compound  space group  case  theory  result
CaMgAu$_{2}$  P4/mmm, tetragonal  +1.2% shear strain between [100] and [001]  DFT-PBEsol  DOS within ~0.2 eV of E$_{F}$ 0.399 states/eV per atom; ⟨v$_{F}$⟩ 8.256 10⁵ m/s; strain energy per atom 0.257 meV per atom; tangential stress 0.351 GPa
Nb$_{2}$W$_{5}$  R-3m, rhombohedral  -  DFT (LDA)  DOS within ~0.2 eV of E$_{F}$ 0.407 states/eV per atom
MoTi  Pm-3m, cubic  -  HSEsol  DOS within ~0.2 eV of E$_{F}$ 1.435 states/eV per atom; ⟨v$_{F}$⟩ 5.111 10⁵ m/s
VNiSb  F-43m, cubic  at 2.5 GPa  DFT-r2SCAN  DOS within ~0.2 eV of E$_{F}$ 0.768 states/eV per atom; ⟨v$_{F}$⟩ 1.257 10⁵ m/s; spin polarization P close to the Fermi level 99.02 %; highest spin magnetic moment among all atomic sites 1.981 Bohr magnetons
Zr$_{2}$MoPd  P4/mmm, tetragonal  on the lattice of Ti2MoPd  rev-vdW-DF2  DOS within ~0.2 eV of E$_{F}$ 0.522 states/eV per atom; ⟨v$_{F}$⟩ 3.551 10⁵ m/s
FeRhNi$_{4}$  Amm2, orthorhombic  -  WC  DOS within ~0.2 eV of E$_{F}$ 1.003 states/eV per atom; spin polarization P close to the Fermi level -50.66 %; highest spin magnetic moment among all atomic sites 2.812 Bohr magnetons
ScAgSn  P-6m2, hexagonal  on the lattice of ScAgGa  DFT-PBEsol  DOS within ~0.2 eV of E$_{F}$ 0.538 states/eV per atom; ⟨v$_{F}$⟩ 4.841 10⁵ m/s; polarization-averaged intraband plasma energy 4.607 eV; basal-plane Drude plasma energy ħω_p 3.984 eV; Drude plasma energy ħω_p along the c axis 5.649 eV; ⟨ρλ⟩ (orientational average) 13.27 10⁻¹⁶ Ω m²
Zr$_{4}$Au  I4/mmm, tetragonal  -  PBEsol+SOC  DOS within ~0.2 eV of E$_{F}$ 0.931 states/eV per atom
AlB2-type scandium diboride  -  +1.6% biaxial strain in the (0001) plane  DFT-r2SCAN  DOS within ~0.2 eV of E$_{F}$ 0.276 states/eV per atom; ⟨v$_{F}$⟩ 6.268 10⁵ m/s; strain energy per atom 7.757 meV per atom; direction-averaged in-plane stress σ$_{ip}$ (positive for tension) 8.265 GPa
Ta$_{4}$W$_{5}$  P-3m1, trigonal  -  TM  DOS within ~0.2 eV of E$_{F}$ 0.669 states/eV per atom
Y$_{2}$Pd$_{4}$SnSi$_{3}$  Amm2, orthorhombic  -  MS-B86bl  DOS within ~0.2 eV of E$_{F}$ 0.427 states/eV per atom
NbNi$_{2}$Mg  P4/mmm, tetragonal  on the lattice of NbNi2In  SCAN  DOS within ~0.2 eV of E$_{F}$ 0.562 states/eV per atom; ⟨v$_{F}$⟩ 3.879 10⁵ m/s
LaTaNbCu$_{2}$  I-4m2, tetragonal  -  DFT-PBEsol  DOS within ~0.2 eV of E$_{F}$ 1.268 states/eV per atom
T′-phase lanthanum cuprate  -  -  DFT-r2SCAN  DOS within ~0.2 eV of E$_{F}$ 0.108 states/eV per atom
HfTi$_{2}$Te$_{6}$  P-31m, trigonal  -2% biaxial strain in the (0001) plane  HSE06+D3(BJ)  DOS within ~0.2 eV of E$_{F}$ 0.302 states/eV per atom; direction-averaged in-plane stress σ$_{ip}$ (positive for tension) -2.185 GPa
Ni$_{2}$Cu$_{3}$Al$_{3}$  P-62m, hexagonal  -  DFT-r2SCAN  DOS within ~0.2 eV of E$_{F}$ 0.299 states/eV per atom